Calculated properties

| formula | space group | system | theory | distance from the Sb atom to its nearest neighbour, N (charge +2) [Å] | displacement of the Sb atom from the lattice site (charge +2) [Å] | distance from the Sb atom to its nearest neighbour, N (charge +1) [Å] | displacement of the Sb atom from the lattice site (charge +1) [Å] | distance from the Sb atom to its nearest neighbour, N (charge 0) [Å] | displacement of the Sb atom from the lattice site (charge 0) [Å] |
|---|---|---|---|---|---|---|---|---|---|
| ordered Ga0.125Al0.875N | Cm | Sb replacing Al, ordered compound, not a random alloy, Wyckoff site 4b, 4 × N at d_avg = 1.89 Å | HSE06 | 1.96 | 0.01 | 2.03 | 0.14 | 2.06 | 0.08 |
| gallium nitride | - | Sb replacing Ga | DD-RSH-CAM | 1.97 | 0.02 | 2.05 | 0.02 | 2.06 | 0.06 |
| h-boron nitride | - | Sb replacing B | DD-RSH-CAM | 1.86 | 1.02 | 1.91 | 0.90 | 1.95 | 0.81 |
| ordered In0.125Al0.875N | Cm | Sb replacing In, ordered phase of the alloy | HSE06 | 1.96 | 0.02 | 2.03 | 0.10 | 2.05 | 0.05 |